Computed values

Formula, Symmetry, System, Functional, Result
Al8Cu3NiRu4, Amm2, "(010) biaxial strain, ε = -0.5%", r²SCAN, density of electronic states g(E) within roughly 0.4 eV on either side of the Fermi level 0.322 states/eV per atom; strain energy per atom 0.660 meV atom⁻¹; mean biaxial stress (tension positive) -1.554 GPa
Co2CuFeLa4Ge8, Cm, -, LDA, density of electronic states g(E) within roughly 0.4 eV on either side of the Fermi level 0.596 states/eV per atom
Ga3PdSr2, Fmmm, -, PBEsol, density of electronic states g(E) within roughly 0.4 eV on either side of the Fermi level 0.674 states/eV per atom; ΔE (vs. P-6m2 phase) 22.85 meV atom⁻¹
Ru2Co3Si10, R-3m, at 5 GPa, PBEsol, density of electronic states g(E) within roughly 0.4 eV on either side of the Fermi level 0.347 states/eV per atom
TaRe3S4Te4, Pm, -, rev-vdW-DF2, density of electronic states g(E) within roughly 0.4 eV on either side of the Fermi level 0.242 states/eV per atom
Ag2HgGeO4, C2, -, vdW-DF-cx, density of electronic states g(E) within roughly 0.4 eV on either side of the Fermi level 0.273 states/eV per atom
W5Te8, C2/m, +1.5% axial strain along [001] at fixed cross-section, PBEsol, density of electronic states g(E) within roughly 0.4 eV on either side of the Fermi level 0.580 states/eV per atom; strain energy per atom 2.461 meV atom⁻¹; uniaxial stress σ (positive in tension) 2.190 GPa
Bi2Pb2S5, P-3m1, -, rev-vdW-DF2, density of electronic states g(E) within roughly 0.4 eV on either side of the Fermi level 0.449 states/eV per atom